Computed values

Ta2AlC (P63/mmc), interstitial F, most stable site, F next to 3 Al and 2 Ta / r2SCAN / Bader charge on F: -1.01 e / volume of the F atom's Bader basin: 10.3 Å3
an extra F atom in amorphous W2C, in one cell, at the highest saddle of the easiest endless path, with nearby atoms W 2.05, W 2.05, W 2.06 Å away / r2SCAN (remark: a learned potential made the glass) / Bader charge on F: -0.82 e / estimated partial volume per F atom: 11.8 Å3 / maximum host-atom displacement (W atom): 0.42 Å
clean (10-10) surface of GaN, F atom (in F5W; bonded to W; F-W 1.88 Å) of the adsorbed product of the step WF6 → WF5* + F*, surface coverage 1.01 nm⁻² / r2SCAN on r2SCAN+rVV10 geometries (remark: the product may have lower forms; less sure, as electrons probably drifted into a level that the hole pulls down) / Bader charge on F in the core-hole state, including the charge of the hole: 0.05 e / Bader electrons gained by the adsorbate upon core-hole creation (overestimates the charge transfer): 0.48
pristine tantalum (110) substrate, F atom (bonded to C; one of 6 alike) of intact adsorbed hexafluoroacetylacetone (enol), surface coverage 0.81 nm⁻² / r2SCAN on r2SCAN+rVV10 geometries / atoms-in-molecules (AIM) charge on F in the ground state: -0.67 e / Bader charge on F in the core-hole state, including the charge of the hole: 0.04 e / Bader electrons gained by the adsorbate upon core-hole creation (overestimates the charge transfer): 0.45 / full span of initial-state F 1s XPS shifts within the set of like atoms (highest − lowest): 0.46 eV